trigonal Eu2H3Cl (space group P-3m1), Se_Cl, substituted fraction x = 1/4 / PBEsol / a-axis lattice constant: 3.934 angstrom / unit cell dimension c: 6.609 angstrom / mean distance between the dopant and its 14 nearest neighbours: 3.156 angstrom / relative change in mean atomic volume: 0.612 %
orthorhombic ScTeI (space group Pmmn), freestanding sheet, 3 monolayers / LDA / theoretical lowest direct bandgap: 0.611 eV
rhombohedral CuCo (11-20) (space group R-3m), 7.4 Å thick / PBEsol / net spin moment: 0.8 μB per atom
monoclinic Nb2HfSe6 (space group C2/m), freestanding sheet, 2 monolayers / r2SCAN+D3(BJ) / cleavage energy: 0.5 J/m²
monoclinic IrRuY4 (space group C2/c), Au_Ir, substituted fraction x = 1/4 / r²SCAN / substitution energy: 0.3 eV
tetragonal InSrBa2O (space group P4/mmm), neutral V_In, 40-atom cell, μi = μi(pure element) / PBEsol (remark: doubtful) / formation enthalpy: 1.7 eV
triclinic Zn3CdMg2Te6 (space group P1), Au_Mg (site 2 of 2), substituted fraction x = 1/4 / r²SCAN / a-axis lattice constant: 4.368 angstrom / cell length b: 7.314 angstrom / unit cell dimension c: 11.85 angstrom / mean distance between the dopant and its 4 nearest neighbours: 2.739 angstrom / relative change in mean atomic volume: -1.112 %
Ti3Rh2Pt2 (space group C2/m), (001) surface, 6.3 Å film / SG4 / theoretical energy gap: 0.0 eV
Cs3ClBr2 (space group P-3m1) / HSE06 / theoretical lowest direct bandgap: 5.535 eV
tetragonal Al2CuCo2 (1 1 0) (space group I4/mmm), 4.0 Å thick / MACE-MPA-0 (machine-learned potential) / surface energy γ: 1.6 J/m²
HfZr2V2N5 (space group R-3m), neutral N vacancy (next to 3 V and 3 Zr), 40-atom cell, from the pure elements / r²SCAN (remark: doubtful) / formation enthalpy: 1.0 eV
orthorhombic Al3Cu2NiHfSc2 (0 1 0) (space group Amm2), 17.9 Å thick / HSE06 (remark: doubtful: it includes the strain energy of another functional's geometry) / surface energy γ: 1.8 J/m²